First-principles data

| Crystal | Case | Functional | Remark | ⁶⁷Zn NMR quadrupolar coupling parameter C_Q [MHz] | Quadrupolar asymmetry |
|---|---|---|---|---|---|
| non-crystalline InGaZnO4 | Zn atom (bonded to 4 O; 3.15 Å from the defect) at an O vacancy (charge 0; the missing O was bonded to 2 In, 1 Ga and 1 Zn; nearest metals In at 1.8 Å, Zn at 1.9 Å, Ga at 2.2 Å, In at 2.7 Å and Zn at 3.2 Å) | r2SCAN | such values missed their lab check; a learned potential made the glass | 23.1 | 0.73 |